Simulation summary

Compound	Space group	Case	Method	Result
wurtzite ZnS	-	(10$\bar{1}$0) face, terminated by ZnS over ZnS	r²SCAN	surface energy 0.50 J/m2
moskvinite KNa$_2$YSi$_6$O$_{15}$	-	interstitial H (H$_{i}$)	r²SCAN with HSE06 band edges	transition level above valence band (+1/-1) 4.54 eV; transition level below conduction band (+1/-1) 2.17 eV
Rh$_3$Te$_4$	C2/m	(001) face, terminated by a half layer of Rh over Te	r²SCAN	mean surface energy 0.73 J/m²; mean tensile surface stress averaged over directions 1.3 N/m
zinc-blende InP	F$\bar{4}$3m	Sn-on-In substitution next to interstitial H (Sn$_{In}$–H$_{i}$)	HSE06	transition level above valence band (+2/0) 0.75 eV; transition level below conduction band (+2/0) 0.60 eV
Pd$_5$InP	P4/mmm	(100) face, terminated by Pd$_3$P over Pd$_2$In	r²SCAN	work function 4.94 eV
Hf2Ga3	Fdd2	(111) surface, ending in Hf over Ga and, on the other side, ending in Ga over Ga and Hf	r²SCAN	mean surface energy 1.84 J/m²; mean tensile surface stress averaged over directions 2.2 N/m
Y5Co5Ga	Cmcm	(011) surface, ending in Co over Y, Y, YCo2, Y and YCo2	r²SCAN	work function 3.00 eV
ordered Mg$_{0.5}$Cd$_{0.5}$SiP$_2$	I$\bar{4}$	Cd_Mg + Mg_Cd antisite pair, charge: 0	r²SCAN	energy to exchange two nearby atoms 0.03 eV